DFT results

crystal, symmetry, case, method, remark, E_surf [J/m^2]
metacinnabar (HgS), -, "(110)-oriented surface, 12.5 Å thick", PBEsol, -, 0.2
orthorhombic Ta3Hf2C5, "Immm, #71", "(010)-oriented surface, 6.8 Å thick", PBE, doubtful: it includes the strain energy of another functional's geometry, 1.6